Calculated properties

At the r2SCAN+rVV10 level, SiH2Cl2/r-GeO2(110) (clean) (molecular adsorption, coverage 0.93 nm⁻²) (remark: at best metastable, as a reacted form is lower in r2SCAN+rVV10) shows a d_min(Cl_ads-Ge_surf) of 2.91 Å, a largest adsorption-induced change in Si-Cl bond length of 0.022 Å and a largest adsorption-induced change in Si-H bond length of -0.011 Å.
According to PBEsol on HSE06 geometries, Ti on Si's site next to interstitial H in 4H-SiC [P63mc] (4H polytype, charge 0, spin 1/2, on the quasi-cubic site of Si, about Cs symmetry, nucleus: Ti with 1 H at 1.78 Å and 5 C at 1.98 to 2.55 Å, part of the defect and with the most spin) (remark: not checked against measurements; this charge is never the stable one) has an e²qQ/h of ⁴⁷Ti of 62.7 MHz.
According to r2SCAN ΔSCF, a Zn atom (neighbours O at 1.96, 1.96 and 2.03 Å; H at 1.62 Å; nearest metal In at 2.80 Å; 1.62 Å from the defect) at an O vacancy holding one H (charge -1; as H on metal; the missing O was bonded to 2 In and 2 Zn; nearest metals In at 1.9 Å, Zn at 2.1 Å, Zn at 2.1 Å, In at 2.2 Å and Zn at 3.5 Å) in amorphous In-Zn oxide (In:Zn = 1:2) (remark: not checked against measurements; a learned potential made the glass; it may ionize in a larger cell; metals trap two of the electrons, and in HSE06 such forms are almost never as stable as charge +1; without the cell's charged background, about 0.2 eV higher per unit of positive charge) has a Zn 2p binding energy relative to the average for zinc in the defect-free film of 0.07 eV.
According to harmonic transition-state theory on RPBE//rev-vdW-DF2, CHC(a) → CH(a) + C(a), CoAl(110), Al/Co termination has a log10 of the backward rate constant in site⁻¹ s⁻¹ at 300 °C and unit coverages of -1.6.